Simulation summary

moncheite (platinum ditelluride), +1% uniaxial strain along [11-20], other dimensions held
functional: r²SCAN-L
N(E) within ~0.2 eV of E_F: 0.397 states/eV per atom
average v_F: 4.678 10⁵ m/s
strain energy: 1.059 meV atom⁻¹
axial stress under uniaxial loading (tensile positive): 1.331 GPa

AuCd (Pnma), on the lattice of AuGa
functional: DFT (PBEsol)
N(E) within ~0.2 eV of E_F: 0.286 states/eV per atom

Hf2TaS3Te3 (P3m1)
functional: rVV10+SOC
N(E) within ~0.2 eV of E_F: 0.502 states/eV per atom

SrCa2LaNi (P4/mmm, #123), -2.25% biaxial strain in the (100) plane, other dimensions held
functional: r²SCAN+rVV10
N(E) within ~0.2 eV of E_F: 0.707 states/eV per atom

AgLaYAl (F-43m, #216)
functional: MS1
N(E) within ~0.2 eV of E_F: 0.856 states/eV per atom
average v_F: 2.534 10⁵ m/s

Au3AgCu2 (P4/mmm, #123)
functional: DFT (r2SCAN)
N(E) within ~0.2 eV of E_F: 0.276 states/eV per atom
direction-averaged ω_p: 8.550 eV
Drude plasma frequency for light polarized in the basal plane: 8.849 eV
bare c-axis plasma frequency ω_p,c: 7.919 eV
direction-averaged ρλ: 8.508 10⁻¹⁶ Ω m²
in-plane ρλ product: 7.762 10⁻¹⁶ Ω m²

BaZn4Ge2Si (P4/mmm, #123)
functional: PBEsol+D3(BJ)
N(E) within ~0.2 eV of E_F: 0.242 states/eV per atom

ZrAuCuAl (F-43m, #216), on the lattice of ZrNiCuAl
functional: HISS
N(E) within ~0.2 eV of E_F: 0.266 states/eV per atom

Zr2TiAu (P4/mmm, #123), -0.8% biaxial strain in the (100) plane
functional: hybrid DFT (HSE06)
N(E) within ~0.2 eV of E_F: 0.630 states/eV per atom
average v_F: 3.035 10⁵ m/s
strain energy: 1.623 meV atom⁻¹
mean in-plane stress σ_∥ (positive = tensile): -1.620 GPa

V2CoSi2 (Immm, #71)
functional: mBEEF
N(E) within ~0.2 eV of E_F: 0.736 states/eV per atom

trititanium aluminide (I4/mmm, #139)
functional: TM
N(E) within ~0.2 eV of E_F: 1.032 states/eV per atom
average v_F: 2.151 10⁵ m/s

TiCo5 (Cmmm, #65), on the lattice of TiIr5
functional: DFT (r2SCAN)
remark: doubtful
N(E) within ~0.2 eV of E_F: 0.783 states/eV per atom
spin polarization ratio near the Fermi energy: -34.33 %
maximum atom-resolved spin moment: 1.945 μ_B

WNbC2 (R3m)
functional: hybrid DFT (HSE06)
N(E) within ~0.2 eV of E_F: 0.299 states/eV per atom
average v_F: 5.899 10⁵ m/s

Ca2PtAu (Fm-3m, #225)
functional: OFR2
N(E) within ~0.2 eV of E_F: 0.467 states/eV per atom
average v_F: 6.975 10⁵ m/s

Al4Se3S2 (C2/m, #12)
functional: DFT (r2SCAN)
N(E) within ~0.2 eV of E_F: 0.210 states/eV per atom

Cu (Fm-3m), +2% uniaxial strain along [001], other dimensions held
functional: r²SCAN+D3(BJ)-ATM
N(E) within ~0.2 eV of E_F: 0.286 states/eV per atom
average v_F: 11.38 10⁵ m/s
direction-averaged ω_p: 9.237 eV
Drude plasma frequency for light polarized in the basal plane: 9.235 eV
bare c-axis plasma frequency ω_p,c: 9.241 eV
direction-averaged ρλ: 6.603 10⁻¹⁶ Ω m²
measured: unstrained Cu (Fm-3m): plasma energy 8.76 eV (Drude fit to optical data), plasma energy 9.3 eV (bulk)

AgTi4 (I4/mmm, #139), +4.5% shear strain between [100] and [001]
functional: r²SCAN-L
N(E) within ~0.2 eV of E_F: 1.286 states/eV per atom
strain energy: 7.421 meV atom⁻¹
tangential stress: 3.161 GPa

AlZrZnSn (Pmmm, #47)
functional: HSEsol
N(E) within ~0.2 eV of E_F: 0.333 states/eV per atom
average v_F: 7.019 10⁵ m/s

ErCu4Zn (F-43m, #216)
functional: DFT (LDA)
N(E) within ~0.2 eV of E_F: 3.108 states/eV per atom
spin polarization ratio near the Fermi energy: -84.26 %
maximum atom-resolved spin moment: 2.499 μ_B

LuNbGe4 (Amm2, #38)
functional: rev-vdW-DF2
N(E) within ~0.2 eV of E_F: 0.282 states/eV per atom

W2Al (P-3m1, #164)
functional: DFT (LDA)
N(E) within ~0.2 eV of E_F: 0.493 states/eV per atom
average v_F: 6.059 10⁵ m/s

NiAs-type SnCu (P63/mmc, #194)
functional: GAM
N(E) within ~0.2 eV of E_F: 0.353 states/eV per atom
average v_F: 11.51 10⁵ m/s

HfTaN (Pmn21, #31)
functional: DFT (LDA)
N(E) within ~0.2 eV of E_F: 0.271 states/eV per atom

Li2Ga (Cmcm, #63), -1% uniaxial strain along [010]
functional: DFT (LDA)
N(E) within ~0.2 eV of E_F: 0.227 states/eV per atom
strain energy: 0.260 meV atom⁻¹
axial stress under uniaxial loading (tensile positive): -0.556 GPa

Ba2Y2LiAg3 (I4mm, #107), -1.5% uniaxial strain along [001]
functional: DFT (r2SCAN)
N(E) within ~0.2 eV of E_F: 0.872 states/eV per atom
strain energy: 0.805 meV atom⁻¹
axial stress under uniaxial loading (tensile positive): -0.623 GPa

BaMgCu2P2 (P-3m1, #164), -1% biaxial strain in the (11-20) plane
functional: BEEF-vdW
N(E) within ~0.2 eV of E_F: 0.072 states/eV per atom
strain energy: 1.762 meV atom⁻¹
mean in-plane stress σ_∥ (positive = tensile): -1.456 GPa

quaternary Heusler MnCoNiSn
functional: HISS
N(E) within ~0.2 eV of E_F: 0.170 states/eV per atom
spin polarization ratio near the Fermi energy: 34.46 %
maximum atom-resolved spin moment: 4.254 μ_B

WTi2Pt (P4/mmm)
functional: DFT (PBEsol)
N(E) within ~0.2 eV of E_F: 0.616 states/eV per atom
average v_F: 3.976 10⁵ m/s
shear modulus (VRH average): 87.51 GPa
polycrystalline Young's modulus (Hill): 231.5 GPa
c11: 321.6 GPa
c12: 157.6 GPa

CGe2 (I41/amd, #141)
functional: DFT (PBEsol)
N(E) within ~0.2 eV of E_F: 0.188 states/eV per atom

Al3N2Sb (P3m1)
functional: hybrid DFT (HSE06)
N(E) within ~0.2 eV of E_F: 0.144 states/eV per atom

Cs2NaCdF6 (Fm-3m, #225), +2.4% biaxial strain in the (001) plane
functional: MS1
N(E) within ~0.2 eV of E_F: 0.884 states/eV per atom
strain energy: 3.049 meV atom⁻¹
mean in-plane stress σ_∥ (positive = tensile): 1.293 GPa

HgPb3S2Se2 (Pmm2, #25)
functional: SCAN
N(E) within ~0.2 eV of E_F: 0.067 states/eV per atom